First-principles data

FeIr2Rh (I4/mmm), (100) surface, 7.6 Å film by r²SCAN -> work function 5.0 eV
TiAl2 (I41/amd), Ge substituting for Al (next to 6 Al and 6 Ti), 1 in 16 by HSE -> substitution energy 0.2 eV